{"formula": "interstitial O in amorphous InGaZnO4 of low density (5.53 g/cm³)", "case": "at a site where it rests at charge 0 as a peroxide ion, with O bonded to Ga at 1.86 Å, and O bonded to Zn at 2.12 Å, Zn at 2.14 Å, In at 2.22 Å", "xc": "DD-PBE0", "remark": "a learned potential made the glass; not checked against measurements, and a related check on crystals missed; one site in one model", "trap depth Ec − Et (0/2-) [eV]": 1.13, "trap level Et − Ev (0/2-) [eV]": 2.60}